Calculated properties

FeAl2B2 [P4/mbm]; DFT (PBEsol) (remark: without LO-TO splitting); highest zone-center phonon 837 cm⁻¹
Ag2CdGeTe3Se [Cm]; MACE-MPA-0 (machine-learned potential) (remark: without LO-TO splitting); highest zone-center phonon 201 cm⁻¹